DFT results

formula, system, method, remark, result
non-crystalline SiO₂ carrying 4.1 Si-CH₃ moieties per nm², "etch step (*O)3Si(CH3) + HF(g) + HF(g) → (*O)3SiF + CH4(g) + HF(g) (HF replacing CH3, with a second HF as the proton's relay), Si site with initial Si-O bond lengths of 1.62, 1.64 and 1.67 Å and Si-C of 1.85 Å, cleavage of the 1.85 Å bond, 1.45 nm² surface cell", r²SCAN+rVV10, one patch of a glass that a learned potential made; one site of one small amorphous model, "ZPE(TS) − ZPE(adsorbed reactant) -0.12 eV; transition-state ZPVE relative to that of the separated reactants 0.03 eV; ΔE_ZPE (coadsorption of both molecules, before reaction) 0.15 eV"
bare platinum (111) facet, "etch step CHF3(g) → CHF2 (on 1 Pt) + F (on 1 Pt) (CHF3 breaking its C-F bond), A = 1.07 nm² per surface cell", r²SCAN+rVV10, its electronic state is in doubt, zero-point vibrational energy correction to the barrier from the adsorbed state -0.10 eV; difference in zero-point vibrational energy between the transition state and the separated reactants -0.10 eV; ZPE contribution to the adsorption energy of the unreacted adsorbed state 0 eV; change in zero-point energy from the separated reactants to the product -0.04 eV